Simulation summary

Within PBEsol, a v_Sn (q = 0) center in tetragonal Si2 Sn1 Y5 (I4/mcm) (periodic cell with 32 atoms) (remark: doubtful: it relaxed to a cell whose proportions differ from the given one's by over 8%) is found to have a density of states within about 0.4 eV of the Fermi energy of 1.165 states/eV per atom.